Computed values

With harmonic transition-state theory on rev-vdW-DF2, we obtain for the reaction Ni(iPr-dad)2* → Ni(CH3CH(CH3)NCHCHNC(CH3)CH3)(iPr-dad)* + H* on Ni/Si-terminated NiSi(111) precovered with 3.9 CH3 per nm² (1.54 nm² cell, iPr-dad: 1,4-diisopropyl-1,4-diazabutadiene) (remark: this method missed its lab check on clean surfaces' barriers; any barrier to entering the layer is left out; may be too fast, as any rise to the separated fragments isn't counted) a log10(reaction probability per collision from the gas) at 300 °C, site blocking by the layer ignored of -4.7. Calculations on the dissociation of adsorbed MoO2Br2 into adsorbed MoOBr2 and O on H-precovered Mo(321) (10.8 H atoms per nm²) (supercell area of 1.11 nm²) with harmonic transition-state theory on optB88-vdW//rev-vdW-DF2 (remark: the same calculation in rev-vdW-DF2 missed its lab check on clean surfaces' barriers; may be too fast, as any rise to the separated fragments isn't counted; further bonds break past the saddle) yield a log10(reaction probability per collision from the gas) at 300 °C, site blocking by the layer ignored of 0.0. Calculations on the reaction RhCp(CO)2* → Rh(cyclo[CCHCHCHCH])(CO)2* + H* on Rh(100) with harmonic transition-state theory on RPBE//rev-vdW-DF2 yield a base-10 logarithm of the reactive sticking coefficient at 300 °C of 0.0. Calculations on the reaction Al(acac)(CH3)2* → Al(CH3)2* + acac* on Pt(111) (acac: acetylacetonate) with harmonic transition-state theory on RPBE//rev-vdW-DF2 (remark: a reactant or product has no intact minimum; further bonds break past the saddle) yield a base-10 logarithm of the reactive sticking coefficient at 300 °C of -15.3. With harmonic transition-state theory on rev-vdW-DF2, we obtain for the reaction SiH3Cl* → SiH2Cl* + H* on Si-terminated C54-TiSi2(111) precovered with 4.4 CH3CH(CH3)O per nm² (1.36 nm² cell) (remark: this method missed its lab check on clean surfaces' barriers; the layer has a lower arrangement that the search missed; the surface itself rearranges; counts from the reactant's rearranged layer; the top may be too high, as its layer is in a higher form than the reactant's; the search may have missed a lower arrangement of the layer; any barrier to entering the layer is left out) a log10(reaction probability per collision from the gas) at 300 °C, site blocking by the layer ignored of -6.3. Calculations on the reaction RuCl2(CO)3* → RuCl2(CO)2* + CO* on Ru(0001) precovered with 7.9 NH per nm² (1.02 nm² cell) with harmonic transition-state theory on optB88-vdW//rev-vdW-DF2 (remark: the same calculation in rev-vdW-DF2 missed its lab check on clean surfaces' barriers; the barrier may be too high, as the path starts above the reactants' lowest state; the layer rearranges into a higher form than its reference, and a lower one may exist; may be too fast, as any rise to the separated fragments isn't counted) yield a log10(reaction probability per collision from the gas) at 300 °C, site blocking by the layer ignored of 0.0. Calculations on the reaction AlH3(N(CH3)3)* → AlH2(N(CH3)3)* + H* on Al-terminated γ-TiAl(110) precovered with 6.6 I per nm² (supercell area of 1.37 nm²) with harmonic transition-state theory on RPBE//rev-vdW-DF2 (remark: the surface itself rearranges; the layer rearranges into a higher form than its reference, and a lower one may exist; may include a further rebuilding of the surface; any barrier to entering the layer is left out; no saddle was found on the path; may be too fast, as any rise to the separated fragments isn't counted) yield a log10(reaction probability per collision from the gas) at 300 °C, site blocking by the layer ignored of -10.3. Calculations on SiH3CH3* → SiH2CH3* + H* over Si-terminated CoSi2(111) in the presence of 3.4 acetylacetonate (acac) per nm² (1.49 nm² cell, acac: acetylacetonate) with harmonic transition-state theory on RPBE//rev-vdW-DF2 (remark: the layer has a lower arrangement that the search missed) yield a log10(reaction probability per collision from the gas) at 300 °C, site blocking by the layer ignored of -25.6. With harmonic transition-state theory on RPBE//rev-vdW-DF2, we obtain for IrH(CO)4* dissociation to Ir(CO)4* + H* on NH/Ir(111) with 5.8 NH species/nm² (supercell area of 1.03 nm²) (remark: the layer rearranges into a higher form than its reference, and a lower one may exist; may be too fast, as any rise to the separated fragments isn't counted) a log10(reaction probability per collision from the gas) at 300 °C, site blocking by the layer ignored of -0.8. Calculations on the reaction Al(CH3)2Cl* → Al(CH3)Cl* + CH3* on Al-terminated Al3Ta(110) precovered with 3.6 N(CH3)2 per nm² (1.4 nm² cell) with harmonic transition-state theory on RPBE//rev-vdW-DF2 (remark: the layer rearranges into a higher form than its reference, and a lower one may exist; may be too fast, as any rise to the separated fragments isn't counted) yield a log10(reaction probability per collision from the gas) at 300 °C, site blocking by the layer ignored of -20.6. With harmonic transition-state theory on optB88-vdW//rev-vdW-DF2, we obtain for the reaction SiH3N(CH3)2* → N(CH3)2* + SiH3* on the Co/Si termination of CoSi(100) precovered by CO at 3.4 per nm² (supercell area of 1.17 nm²) (remark: the same calculation in rev-vdW-DF2 missed its lab check on clean surfaces' barriers; only an estimate, as no saddle converged; may be too fast, as any rise to the separated fragments isn't counted) a log10(reaction probability per collision from the gas) at 300 °C, site blocking by the layer ignored of 0.0. With harmonic transition-state theory on r²SCAN+rVV10//rev-vdW-DF2, we obtain for Al(CH3)3* → Al(CH3)2* + CH3* on the (110) face of CoAl, Al/Co-terminated, with 6.6 Cl nm⁻² preadsorbed (supercell area of 0.91 nm²) (remark: the same calculation in rev-vdW-DF2 missed its lab check on clean surfaces' barriers; the saddle has no imaginary mode on a rigid slab; the energy of spin polarization is rev-vdW-DF2's; the layer rearranges into a higher form than its reference, and a lower one may exist; any barrier to entering the layer is left out; the slab's lower magnetic state isn't used; DFT didn't follow the whole path) a log10(reaction probability per collision from the gas) at 300 °C, site blocking by the layer ignored of -3.1. With harmonic transition-state theory on RPBE//rev-vdW-DF2, we obtain for SiHCl3* → SiCl3* + H* on F-precovered, Si-terminated tetragonal MoSi2(112) (14.5 F/nm²) (supercell area of 1.24 nm²) (remark: the layer has a lower arrangement that the search missed; the surface itself rearranges; the layer rearranges into a higher form than its reference, and a lower one may exist; may include a further rebuilding of the surface; may be too fast, as any rise to the separated fragments isn't counted) a log10(reaction probability per collision from the gas) at 300 °C, site blocking by the layer ignored of -26.7. Calculations on elimination of one CH3CH(CH2)CH3 ligand from surface-bound Al(CH3CH(CH2)CH3)2(cyclopentadienyl), leaving Al(CH3CH(CH2)CH3)(cyclopentadienyl)* and CH3CH(CH2)CH3* on the Al-terminated (100) face of NiAl with harmonic transition-state theory on optB88-vdW//rev-vdW-DF2 (remark: the same calculation in rev-vdW-DF2 missed its lab check on barriers) yield a base-10 logarithm of the reactive sticking coefficient at 300 °C of 0.0. Calculations on the reaction Al(CH3)2Cl* → Al(CH3)Cl* + CH3* on the Al/Sc termination of Al3Sc(111) precovered by Cp at 3.0 per nm² (supercell area of 2.03 nm²) with harmonic transition-state theory on RPBE//rev-vdW-DF2 (remark: the surface itself rearranges; may include a further rebuilding of the surface; any barrier to entering the layer is left out; may be too fast, as any rise to the separated fragments isn't counted) yield a log10(reaction probability per collision from the gas) at 300 °C, site blocking by the layer ignored of -20.1. Calculations on the reaction Cu(dmap)2(a) → Cu(CH3N(CH3)CH2CH(CH2)O)(dmap)(a) + H(a) on Al-terminated θ-CuAl2(001) predosed with 2.7 C2H5 per nm² (1.83 nm² cell, dmap: 1-dimethylamino-2-propoxide) with harmonic transition-state theory on r²SCAN+rVV10//rev-vdW-DF2 (remark: the same calculation in rev-vdW-DF2 missed its lab check on clean surfaces' barriers; the surface itself rearranges; may be too fast, as any rise to the separated fragments isn't counted) yield a log10(reaction probability per collision from the gas) at 300 °C, site blocking by the layer ignored of 0.0.